DFT results

At the r2SCAN level, the (010) surface of Au5Zn2Al2 (C2/m) (6.5 Å film) shows a work function φ of 4.68 eV.
According to LDA, the (100) face of Sc₅GeTe₅ (C2/m) (film 12.1 angstroms in thickness) has a work function φ of 4.24 eV.
According to PBEsol, a thin (100)-oriented layer of SrCo₂Ga₂ (thickness ~10 Å, Cd replacing the outermost Ga atoms) has a work function φ of 3.62 eV.
According to rMS-RPBEl, the (100) face of Mg₇In₂Ga₂ (C2/m) (film 6.8 angstroms in thickness) has a work function φ of 3.69 eV.
At the r2SCAN level, the (100) face of PtPd₃Ag₂ (P2₁/m) (film 7.9 angstroms in thickness) shows a work function φ of 5.13 eV.
At the HSE06 level, the (0001) face of MgAg₄Al₂ (R3̄m) (film 20.8 angstroms in thickness) (remark: doubtful) shows a work function φ of 3.83 eV.
According to HSE12s, the (10-10) surface of MgScGa (P63/mmc) (8.2 Å film) has a work function φ of 3.88 eV.
At the HSEsol level, a (110) film of Ti4AgZn (about 8 Å thick) (remark: doubtful: the cells may be in different spin or electronic states, so their differences needn't come from the stated change) shows a work function φ of 4.44 eV.
At the PBEsol level, the (110) face of Ti₂CrCo (Fm3̄m) (film 8.4 angstroms in thickness) shows a work function φ of 4.52 eV.
At the BEEF-vdW level, the (11-20) surface of SrMgAgZn (R3m) (9.3 Å film) shows a work function φ of 3.47 eV.
According to HSE03, the (100) face of V₈Cr (I4/mmm) (film 4.4 angstroms in thickness) has a work function φ of 3.79 eV.
At the r2SCAN level, the (010) face of TiSiGe (Fdd2) (film 8.6 angstroms in thickness) shows a work function φ of 3.71 eV.
According to PBEsol, a thin (100)-oriented layer of Pd₇In (thickness ~8 Å, Al replacing the outermost In atoms) has a work function φ of 5.08 eV.
At the r2SCAN level, a thin (101)-oriented layer of RuIrCu (thickness ~10 Å, Ag replacing the outermost Cu atoms) shows a work function φ of 4.57 eV.
At the HSE06 level, a thin (010)-oriented layer of Sc₄FeGa (thickness t ≈ 12 Å (ordered-cell indices), Mg substitution at the outermost Sc sites) shows a work function φ of 3.55 eV.
At the PBEsol level, the (110) face of HfZrMoZn (P4mm) (film 9.5 angstroms in thickness) shows a work function φ of 4.43 eV.
At the r2SCAN level, the (110) face of AuInSb (F4̄3m) (film 9.4 angstroms in thickness) shows a work function φ of 4.35 eV.
According to SCAN+rVV10, the (110) surface of CaAuGa (C2/m) (7.8 Å film) has a work function φ of 4.46 eV.
At the PBEsol level, the (110) face of full-Heusler Co₂MnGa (film 6.0 angstroms in thickness) shows a work function φ of 4.75 eV.
At the r²SCAN+rVV10 level, the (110) surface of HfTiMnRh (P4mm) (6.5 Å film) (remark: doubtful) shows a work function φ of 4.24 eV.
According to BEEF-vdW, the (112̄0) face of Ir₃Co₄ (R3m) (film 6.6 angstroms in thickness) has a work function φ of 4.80 eV.
According to LDA, the (100) surface of Zr2AuGe2 (P4/mbm) (13.6 Å film) has a work function φ of 3.76 eV.
At the PBEsol level, the (110) face of NbAu (P4/mmm) (film 6.0 angstroms in thickness) shows a work function φ of 4.37 eV.
At the r²SCAN+SOC level, the (001) surface of AuAgSn2 (P21/m) (21.1 Å film) shows a work function φ of 4.24 eV.
According to r2SCAN, the (001) face of Cr₂Rh₅ (C2/c) (film 16.9 angstroms in thickness) (remark: doubtful) has a work function φ of 4.33 eV.
According to PBEsol, the (110) surface of CsFe2Se3 (Cmcm) (7.4 Å film) has a work function φ of 3.25 eV.
At the HSE06 level, the (101̄0) face of Ti₂Al (P6̄2m) (film 13.0 angstroms in thickness) shows a work function φ of 3.48 eV.
According to PBEsol, the (100) face of ScRhAu₂ (I4/mmm) (film 7.8 angstroms in thickness) has a work function φ of 4.40 eV.
At the r2SCAN level, the (010) face of UCoGe (Pnma) (film 8.7 angstroms in thickness) (remark: doubtful) shows a work function φ of 3.90 eV.
At the HSE06 level, the (110) surface of VCr3 (Cmcm) (9.3 Å film) shows a work function φ of 3.98 eV.
According to GAM, the (10-10) surface of Mg3Rh2NiIn3 (P-62m) (13.1 Å film) has a work function φ of 3.98 eV.
At the r2SCAN level, the (101̄0) face of Nb₄V₂C₃ (P31m) (film 9.1 angstroms in thickness) shows a work function φ of 3.36 eV.